First-principles data

Fe1 Na2 O3 (P1̄) by r2SCAN → smallest spin wave velocity 3.0 km s⁻¹
Ag1 O3 Ru1 (R3̄) by r2SCAN → smallest spin wave velocity 11 km s⁻¹
Bi1 Ti2 (I4/mmm) by r2SCAN → smallest spin wave velocity 6.8 km s⁻¹